Simulation summary

r²SCAN run on ruthenium (P63/mmc), Al_Ru–Ti_Ru defect pair, 96-site supercell finished: Al–Ti distance in the lowest-energy configuration found = 5.05 Å